PBEsol ΔSCF on r2SCAN+rVV10 geometries predicts that a surface Ir atom (bonded to O and 9 Ir, and to C of the adsorbate; 1.2 Å below the adsorbate-free surface's top heavy atom; one of 2 alike) beside reacted Mo(CO)6 (split into C5MoO5 (on Ir and O) and CO (on Ir)) on Ir(111), with a quarter layer of O in fcc hollows (2×2) (coverage 0.98 per nm²) (remark: its lab check passed, but had no case like this; other products may be lower) has an E_B(Ir 4f7/2) (E_F = 0, calibrated to one experimental line) of 60.75 eV and an Ir 4f7/2 chemical shift referenced to the substrate's own Ir 4f7/2 line of -0.06 eV.